A B atom (bonded to 3 F, and to 3 W of the surface) of intact adsorbed BF3 on adsorbate-free W(110) (adsorbed at an areal density of 0.88/nm²) was studied in r2SCAN+rVV10, where its smallest bonded B–F distance equals 1.39 angstrom, its largest bonded B–F distance equals 1.41 angstrom, its shortest B(adsorbate)–W(surface) bond length equals 2.45 angstrom, its maximum bond length r_max(B–W_surf) equals 2.57 angstrom and its perpendicular height above the outermost heavy atom of the adsorbate-free substrate equals 1.9 angstrom.